First-principles data

formula & system & method & remark & result \\
\hline
amorphous SiO$_2$ film surface with an areal OH density of 4.1/nm² & (ethylcyclopentadienyl)(pyrrolyl)ruthenium adsorbed on a full inhibitor layer of bis(dimethylamino)dimethylsilane (bound by SiMe2(NMe2)2 + H* → SiC4H12N* + C2H7N; 2.1 per nm²), less one molecule per cell,, in-plane cell area 1.45 nm² & transition-state theory on ωB97M-V//r²SCAN+rVV10 & not checked against measurements; one patch of a glass that a learned potential made; the reference layer relaxed to a lower form; the slab has a lower form; with estimated vibrations & Arrhenius activation energy E$_a$,des for desorption of the intact molecule, T = 250 °C 0.98 eV; log10 of the rate coefficient for molecular desorption in s⁻¹ at 150 °C 6.2; log10 of the rate coefficient for molecular desorption in s⁻¹ at 250 °C 8.5; log10 of the rate coefficient for molecular desorption in s⁻¹ at 350 °C 10.0 \\
amorphous Al$_2$O$_3$ film surface with an areal OH density of 7.2/nm² & diethylzinc adsorbed, in-plane cell area 1.11 nm² & transition-state theory on HSE06-D3(BJ)//r²SCAN+rVV10 & not checked against measurements; one patch of a glass that a learned potential made; the slab has a lower form & Arrhenius activation energy E$_a$,des for desorption of the intact molecule, T = 250 °C 1.06 eV; log10 of the rate coefficient for molecular desorption in s⁻¹ at 150 °C 4.7; log10 of the rate coefficient for molecular desorption in s⁻¹ at 250 °C 7.1; log10 of the rate coefficient for molecular desorption in s⁻¹ at 350 °C 8.7; log10 of the rate coefficient for molecular desorption in s⁻¹ at 450 °C 9.9 \\
bare Ru(0001) slab & (1-ethyl-1,4-cyclohexadiene)(ethylbenzene)ruthenium adsorbed on a full inhibitor layer of (dimethylamino)trimethylsilane (bound by SiMe3(NMe2) → SiC5H14N* + ½ H2; 1.9 per nm²), less one molecule per cell,, in-plane cell area 1.57 nm² & transition-state theory on rev-vdW-DF2//r²SCAN+rVV10 & not checked against measurements; with estimated vibrations & Arrhenius activation energy E$_a$,des for desorption of the intact molecule, T = 250 °C 1.25 eV; log10 of the rate coefficient for molecular desorption in s⁻¹ at 150 °C 2.3; log10 of the rate coefficient for molecular desorption in s⁻¹ at 250 °C 5.1; log10 of the rate coefficient for molecular desorption in s⁻¹ at 350 °C 7.0 \\
amorphous Si$_3$N$_4$ with surface densities of 4.3 NH$_2$ and 4.3 NH per nm² & W(CO)6 adsorbed, in-plane cell area 1.16 nm² & transition-state theory on HSE06-D3(BJ)//r²SCAN+rVV10 & not checked against measurements; one patch of a glass that a learned potential made; the slab has a lower form & Arrhenius activation energy E$_a$,des for desorption of the intact molecule, T = 250 °C 0.61 eV; log10 of the rate coefficient for molecular desorption in s⁻¹ at 150 °C 9.6; log10 of the rate coefficient for molecular desorption in s⁻¹ at 250 °C 11.0; log10 of the rate coefficient for molecular desorption in s⁻¹ at 350 °C 11.9; log10 of the rate coefficient for molecular desorption in s⁻¹ at 450 °C 12.6 \\
bare W(110) slab & (cyclopentadienyl)tris(dimethylamido)hafnium adsorbed on a full inhibitor layer of thiophene (bound by thiophene → C4H4S*; 2.7 per nm²), in-plane cell area 1.48 nm² & transition-state theory on optB88-vdW//r²SCAN+rVV10 & not checked against measurements; with estimated vibrations & Arrhenius activation energy E$_a$,des for desorption of the intact molecule, T = 250 °C 1.03 eV; log10 of the rate coefficient for molecular desorption in s⁻¹ at 150 °C 6.9; log10 of the rate coefficient for molecular desorption in s⁻¹ at 250 °C 9.2; log10 of the rate coefficient for molecular desorption in s⁻¹ at 350 °C 10.8 \\
hydroxylated monoclinic ZrO$_2$ ($\bar{1}$11) surface with a bridging OH density of 4.5 nm⁻² & HfCl4 adsorbed on a full inhibitor layer of butanethiol (bound by BuSH + OH* → C4H9S* + H2O; 3.0 per nm²), in-plane cell area 1.33 nm² & transition-state theory on r²SCAN+rVV10 & not checked against measurements; with estimated vibrations & Arrhenius activation energy E$_a$,des for desorption of the intact molecule, T = 250 °C 2.44 eV; log₁₀ of the Arrhenius prefactor for desorption of the intact molecule, in s⁻¹, at 250 °C 17.3; log10 of the rate coefficient for molecular desorption in s⁻¹ at 150 °C -11.9; log10 of the rate coefficient for molecular desorption in s⁻¹ at 250 °C -6.3; log10 of the rate coefficient for molecular desorption in s⁻¹ at 350 °C -2.5 \\
amorphous HfO$_2$ film surface with an areal OH density of 6.7/nm² & H2O adsorbed on a full inhibitor layer of (dimethylamino)trimethylsilane (bound by SiMe3(NMe2) + H* → SiC3H9* + C2H7N; 2.5 per nm²), in-plane cell area 1.19 nm² & transition-state theory on rev-vdW-DF2//r²SCAN+rVV10 & r2SCAN+rVV10 missed its lab check on layers' densities and losses; one patch of a glass that a learned potential made & Arrhenius activation energy E$_a$,des for desorption of the intact molecule, T = 250 °C 0.75 eV; log10 of the rate coefficient for molecular desorption in s⁻¹ at 150 °C 7.6; log10 of the rate coefficient for molecular desorption in s⁻¹ at 250 °C 9.3; log10 of the rate coefficient for molecular desorption in s⁻¹ at 350 °C 10.5; log10 of the rate coefficient for molecular desorption in s⁻¹ at 450 °C 11.3 \\
bare Mo(110) & MoO2Cl2 adsorbed on a full inhibitor layer of hexafluoroacetylacetone (enol) (bound by Hhfac → C5HO2F6* + ½ H2; 2.6 per nm²), less one molecule per cell,, 1.54 nm² cell & transition-state theory on rev-vdW-DF2//r²SCAN+rVV10 & not checked against measurements; with estimated vibrations & Arrhenius activation energy E$_a$,des for desorption of the intact molecule, T = 400 °C 3.20 eV; log10 of the rate coefficient for molecular desorption in s⁻¹ at 250 °C -12.7; log10 of the rate coefficient for molecular desorption in s⁻¹ at 400 °C -5.8; log10 of the rate coefficient for molecular desorption in s⁻¹ at 550 °C -1.5 \\
bare Cu(111) & RuO4 adsorbed on a full inhibitor layer of butylamine (bound by BuNH2 → C4H10N* + ½ H2; 6.1 per nm²), less one molecule per cell,, 1.48 nm² cell & transition-state theory on rev-vdW-DF2//r²SCAN+rVV10 & not checked against measurements; with estimated vibrations & Arrhenius activation energy E$_a$,des for desorption of the intact molecule, T = 250 °C 2.61 eV; log10 of the rate coefficient for molecular desorption in s⁻¹ at 150 °C -14.0; log10 of the rate coefficient for molecular desorption in s⁻¹ at 250 °C -8.1; log10 of the rate coefficient for molecular desorption in s⁻¹ at 350 °C -4.1 \\
wurtzite CoO(0001) with 5.7 bridging OH per nm² (a model of native cobalt oxide) & H2 adsorbed, in-plane cell area 1.40 nm² & transition-state theory on r²SCAN+rVV10 & not checked against measurements & Arrhenius activation energy E$_a$,des for desorption of the intact molecule, T = 250 °C 0.02 eV; log₁₀ of the Arrhenius prefactor for desorption of the intact molecule, in s⁻¹, at 250 °C 13.0; log10 of the rate coefficient for molecular desorption in s⁻¹ at 150 °C 12.8; log10 of the rate coefficient for molecular desorption in s⁻¹ at 250 °C 12.9; log10 of the rate coefficient for molecular desorption in s⁻¹ at 350 °C 12.9; log10 of the rate coefficient for molecular desorption in s⁻¹ at 450 °C 12.9 \\
clean TiN(100) & tricarbonyl(trimethylenemethane)ruthenium adsorbed on a full inhibitor layer of trichloro(propyl)silane (bound by Si(nPr)Cl3 → SiC3H7Cl2* + Cl*; 1.7 per nm²), in-plane cell area 1.78 nm² & transition-state theory on optB88-vdW//r²SCAN+rVV10 & not checked against measurements; with estimated vibrations & Arrhenius activation energy E$_a$,des for desorption of the intact molecule, T = 250 °C 1.21 eV; log10 of the rate coefficient for molecular desorption in s⁻¹ at 150 °C 5.0; log10 of the rate coefficient for molecular desorption in s⁻¹ at 250 °C 7.7; log10 of the rate coefficient for molecular desorption in s⁻¹ at 350 °C 9.6 \\
Si(100) (2×1) reconstructed surface with every dimer atom capped by one H & RuO4 adsorbed, in-plane cell area 1.18 nm² & transition-state theory on r²SCAN+rVV10 & not checked against measurements; a lower, reacted state exists; an electron probably moves on adsorption & Arrhenius activation energy E$_a$,des for desorption of the intact molecule, T = 250 °C 0.25 eV; log₁₀ of the Arrhenius prefactor for desorption of the intact molecule, in s⁻¹, at 250 °C 15.1; log10 of the rate coefficient for molecular desorption in s⁻¹ at 150 °C 12.2; log10 of the rate coefficient for molecular desorption in s⁻¹ at 250 °C 12.8 \\
amorphous MoO$_3$ with 4.1 × 10¹⁴ OH/cm² (model of Mo native oxide) & tetraisopropoxohafnium adsorbed, in-plane cell area 1.46 nm² & transition-state theory on HSE06-D3(BJ)//r²SCAN+rVV10 & not checked against measurements; includes a rearrangement of the surface; one patch of a glass that a learned potential made & Arrhenius activation energy E$_a$,des for desorption of the intact molecule, T = 250 °C 1.73 eV; log10 of the rate coefficient for molecular desorption in s⁻¹ at 150 °C 1.1; log10 of the rate coefficient for molecular desorption in s⁻¹ at 250 °C 5.1; log10 of the rate coefficient for molecular desorption in s⁻¹ at 350 °C 7.7; log10 of the rate coefficient for molecular desorption in s⁻¹ at 450 °C 9.6 \\
bare C54-TiSi2(001) & HfCl4 adsorbed on a full inhibitor layer of trimethoxy(propyl)silane (bound by Si(nPr)(OMe)3 → SiC5H13O2* + CH3O*; 1.3 per nm²), 1.57 nm² cell & transition-state theory on r²SCAN+rVV10 & not checked against measurements; the slab has a lower form; with estimated vibrations & Arrhenius activation energy E$_a$,des for desorption of the intact molecule, T = 250 °C 1.23 eV; log₁₀ of the Arrhenius prefactor for desorption of the intact molecule, in s⁻¹, at 250 °C 17.6; log10 of the rate coefficient for molecular desorption in s⁻¹ at 150 °C 2.9; log10 of the rate coefficient for molecular desorption in s⁻¹ at 250 °C 5.7; log10 of the rate coefficient for molecular desorption in s⁻¹ at 350 °C 7.6 \\